Computed values

Formula  Space group  Theory  Result
Cu₂O(SeO₃)₂  Pba2, no. 32  r2SCAN+rVV10  elastic constant C44 22.1 GPa; elastic constant C55 9.7 GPa; elastic constant C66 68.4 GPa
Ca3Ni2Si3  Cmcm  r²SCAN  ħω_p (intraband, unscreened) 3.70 eV; smallest principal Drude plasma energy ħω_p 2.36 eV; energy of the lowest-lying plasmon 14.24 eV; plasmonic figure of merit −ε′/ε″ at 633 nm 0.06; solar energy absorption of an opaque layer 45 %; light transmittance τv of a 10 nm layer 38 %
YMg₄Pd₅  P4/mmm, no. 123  r²SCAN  ħω_p (intraband, unscreened) 5.74 eV; smallest principal Drude plasma energy ħω_p 5.58 eV; energy of the lowest-lying plasmon 12.25 eV; plasmonic figure of merit −ε′/ε″ at 633 nm 0.98; solar energy absorption of an opaque layer 27 %; light transmittance τv of a 10 nm layer 40 %
PtCuAu₃  C2/c, no. 15  r²SCAN  atomic volume 16.0 A^3/atom